FeRh5Zn4 (P4/mmm, No. 123); r2SCAN; bare conduction-electron plasma energy Ep: 5.84 eV; lowest unscreened intraband plasma energy over electric-field directions: 4.39 eV; lowest bulk plasmon energy: 19.17 eV; plasmonic quality factor −ε1/ε2 at 633 nm: 0.00; solar absorptance αs (opaque): 38 %; visible transmittance T_vis at a film thickness of 10 nm: 24 %